Within HSE06 hybrid DFT, the (O(N)–Ti(Al)) defect complex in wurtzite aluminum nitride in #186 (charge +1, spin 1/2, about Cs symmetry, nucleus: Al with 4 N at 1.87 to 1.91 Å, 2.98 Å from the atom with the most spin, mean of 2 alike) (remark: the isotropic part lacks core polarization) is found to have a principal ²⁷Al hyperfine value (smallest in size) of 1.98 MHz, a principal ²⁷Al hyperfine value (middle in size) of 2.18 MHz and a principal ²⁷Al hyperfine value (largest in size) of 4.17 MHz. A Na(Al) center in α-alumina (charge -1, spin 1/2, about C1 symmetry, nucleus: Al with 6 O at 1.81 to 2.04 Å, 1.88 Å from the atom with the most spin) was studied in HSE06 hybrid DFT (remark: the isotropic part lacks core polarization), where its principal ²⁷Al hyperfine value (smallest in size) equals -24.1 MHz, its principal ²⁷Al hyperfine value (middle in size) equals -26.7 MHz and its principal ²⁷Al hyperfine value (largest in size) equals -26.9 MHz.